We ran r2SCAN meta-GGA on a Ga atom (bonded to 4 O; 2.50 Å from the defect) at an O vacancy (charge +2; the missing O was bonded to 1 Ga and 2 Zn; nearest metals Zn at 2.2 Å, Ga at 2.5 Å, Zn at 2.8 Å, Ga at 3.1 Å and Ga at 3.5 Å) in a-InGaZnO$_4$ (remark: such values missed their lab check; a learned potential made the glass) and found that its C_Q(⁷¹Ga) is 22.4 MHz and its asymmetry η$_Q$ of the quadrupole coupling tensor is 0.89.